First-principles data

Y2Ru3Ir (R-3m); r2SCAN; nearest neighbours (Ru–Ru) 2.62 Å; nearest neighbours (Ru–Ir) 2.70 Å; nearest neighbours (Y–Ir) 3.08 Å
CsGaSn2F8 (#2); r2SCAN; field gradient Vzz (Cs) 11.0 ×10²¹ V/m²; field gradient's asymmetry (Cs) 0.79; quadrupole coupling size (Cs) 0.910 MHz; highest NQR line (Cs) 0.182 MHz; field gradient Vzz (Ga) 3.29 ×10²¹ V/m²; field gradient's asymmetry (Ga) 0.33
SrLaAgSn (#216); HSE06; calculated band gap 0.00 eV
Ag2SnTeS2 (#44); r2SCAN+rVV10; bulk modulus 52 GPa
Y2Rh2Au (#127); r2SCAN; volume 20.1 Å³ per atom
Sr2Rh3Pt (R-3m); r2SCAN; colour CIELAB (L*) 84; colour CIELAB (a*) -1; colour CIELAB (b*) 11; colour CIELAB (C*) 11
ZrRuAl (#63); r2SCAN; interband ε2 (3 eV) 16; interband ε2 (5 eV) 9.8
Ca3Au3Zn (#12); r2SCAN; states at Fermi level with spin-orbit coupling 0.47 per eV per atom
CaLa4Co (P21/m); r2SCAN; mean Bader charge (Ca) 0.86 e; mean Bader charge (La) 0.20 e; mean Bader charge (Co) -1.66 e
BaVSi2O7 (Cmcm); r2SCAN+U shifted to the HSE06 gap; refractive index at 589 nm (along a) 1.71; refractive index at 589 nm (along b) 1.82; refractive index at 589 nm (along c) 1.70 [experiment: BaVSi2O7 (suzukiite): refractive index 1.739 (at 589 nm, single value)]
Sn2SbSe (#99); r2SCAN+rVV10; states at the Fermi level 0.25 per eV per atom
K2Mg2InCl7 (I4/mmm); r2SCAN+rVV10; volume 25.5 Å³ per atom
BaMg2RuGa (#123); r2SCAN; permittivity at 633 nm (ε1) 5.7; permittivity at 633 nm (ε2) 6.9
CoTaTe2 (#14); r2SCAN+rVV10; mean Bader basin volume (Co) 12.5 Å³; mean Bader basin volume (Ta) 14.7 Å³; mean Bader basin volume (Te) 32.1 Å³
Ga2Te3 (Cm); HSE06; calculated band gap 0.00 eV [experiment: Ga2Te3 (defect zincblende, F-43m): band gap 1.35 eV]
SrAgGe2 (#62); r2SCAN; wavelength (dip in reflectance) 570 nm; reflectance (dip in reflectance) 40 %